DFT results

DFT (PBEsol) predicts that LiCuS in F-43m (at 12 GPa) (remark: without LO-TO splitting) has a maximum zone-center phonon frequency (no LO-TO splitting) of 470 1/cm.

revPBE predicts that Zr3Cu in Pm-3m (-1.5% uniaxial strain along [111], other dimensions held) has a theoretical band gap of 0.00 eV.

PET-MAD-S 1.6 (machine-learned potential) predicts that B1 lithium chloride (+2% uniaxial strain along [111], other dimensions held) has a lowest Γ-point phonon frequency excluding acoustic modes (imaginary reported as negative) of 175.2 1/cm.

PET-OMAD-S (machine-learned potential) predicts that InGa2SbAs2 in P3m1 has a Voigt–Reuss–Hill shear modulus of 28.14 GPa, a VRH Young's modulus of 71.93 GPa, an elastic constant C11 of 96.22 GPa, an elastic constant C12 of 34.43 GPa, an elastic constant C13 of 29.46 GPa and an elastic constant C33 of 106.9 GPa.

LAK predicts that CuZn2O3 in R3 (at 5 GPa) has a maximum site-projected spin moment of 0.661 Bohr magnetons.

r2SCAN meta-GGA predicts that Na2LiSe3 in Cmcm (on the lattice of Na2LiS3) has a mean density of states in a window of roughly ±0.4 eV centred on E_F of 0.268 states/eV per atom.

DFT (PBEsol) gives Fe3CoPt3Ni5 in Pmm2 a theoretical band gap of 0.00 eV.

DFT (PBEsol) predicts that ordered In0.25Al0.75As in Amm2 (-1.5% biaxial strain in the (010) plane) has an a-axis length of 4.029 Å, a b lattice parameter of 8.264 Å, a unit cell dimension c of 11.37 Å, a density of 4.345 g/cm³, a nearest-neighbor distance averaged over all atoms of 2.462 Å and a shortest Al–neighbor distance in the first coordination shell of 2.433 Å.